Calculated properties

rSCAN run on InN₄Sc₂Y (space group Pmm2), +2% (001) biaxial strain finished: hole mass (harmonic mean over directions) = 0.386 m_e, energy relative to the unstrained cell = 12.38 meV/atom, mean in-plane stress, positive in tension = 8.025 GPa
GLLB-SC run on Ba2ZrPbO6 (space group P4/mmm), -3% uniaxial strain along [001] (remark: doubtful) finished: hole mass (harmonic mean over directions) = 0.628 m_e
PBE run on RbSr2AsI2 (space group P-6m2) finished: hole mass (harmonic mean over directions) = 0.746 m_e, shear modulus (Hill average) = 12.32 GPa, Young's modulus (Hill average) = 30.99 GPa, elastic constant C11 = 38.15 GPa, elastic constant C12 = 16.30 GPa
r2SCAN run on K₂La₂O₁₀Si₃ (space group I4/mmm) finished: hole mass (harmonic mean over directions) = 1.327 m_e
optB88-vdW run on smithsonite (CO₃Zn) finished: hole mass (harmonic mean over directions) = 1.713 m_e
PBEsol run on PdSe₂, 2D sheet finished: hole mass (harmonic mean over directions) = 1.029 m_e, mean in-plane Young's modulus of the sheet = 48.44 N/m
PBE run on Mg₂O₇Zn₅ (space group Cm) finished: hole mass (harmonic mean over directions) = 0.622 m_e
WC run on Cu₂GaO₄Sc (space group P3̄m1) (remark: doubtful) finished: hole mass (harmonic mean over directions) = 1.032 m_e
r2SCAN run on orthorhombic tridymite (O₂Si) (space group C222₁), uniaxial strain ε = +3% along [010] finished: hole mass (harmonic mean over directions) = 4.288 m_e, energy relative to the unstrained cell = 2.972 meV/atom, uniaxial stress, positive in tension = 2.240 GPa
PBE run on Ge₂HfO₁₆SiSn₄ (space group Fmmm), shear strain of +1.2% between the [001] and [010] directions finished: hole mass (harmonic mean over directions) = 1.951 m_e, energy relative to the unstrained cell = 0.245 meV/atom, shear stress = 0.579 GPa
GFN1-xTB (tight binding) run on ZrPtS2Se2, sheet, +3% uniaxial strain in its plane, at right angles to a shortest lattice vector finished: hole mass (harmonic mean over directions) = 0.895 m_e, energy relative to the unstrained cell = 2.727 meV/atom, uniaxial stress, positive in tension = 0.745 N/m
WC run on KSbF6 (space group P42/mcm), at 10 GPa finished: hole mass (harmonic mean over directions) = 4.375 m_e
WC run on tetragonal BaO₂, uniaxial strain ε = +1% along [100] finished: hole mass (harmonic mean over directions) = 2.934 m_e, energy relative to the unstrained cell = 0.449 meV/atom, uniaxial stress, positive in tension = 1.014 GPa
PBEsol run on orthorhombic perovskite BaO₃Ti, +0.75% (010) biaxial strain (remark: doubtful) finished: hole mass (harmonic mean over directions) = 1.209 m_e
r2SCAN run on CdSnSiGeO7 (space group P1), +1.2% uniaxial strain along [010] (remark: doubtful) finished: hole mass (harmonic mean over directions) = 2.587 m_e
PBE+D3(BJ) run on Hf₃S₇SeZr (space group Cm) finished: hole mass (harmonic mean over directions) = 0.317 m_e